Simulation summary

According to r²SCAN+rVV10, bis(cyclopentadienyl)ruthenium adsorbed on amorphous SiO₂ with a surface F density of 4.1 nm⁻² (1.45 nm² supercell) (remark: one patch of a glass that a learned potential made; the slab has a lower form) has a change in the cell's dipole moment on adsorption (positive if its positive end points outward) of 0.10 e Å, a zero-point correction to the adsorption energy of 0.02 eV and a harmonic entropy of adsorption (250 °C, 1 bar) of -156 J/(mol K).